Computed values

At the harmonic transition-state theory on RPBE//rev-vdW-DF2 level, the reaction Ru(C2H5)Cp(CO)2* → RuCp(CO)2* + C2H5* on Ru(0001) precovered with 7.5 CO per nm² (periodic surface cell of 1.59 square nanometres) (remark: may be too fast, as any rise to the separated fragments isn't counted) shows a log₁₀ of the reaction probability per gas-surface collision at 300 °C, without blocking by the layer of -27.8.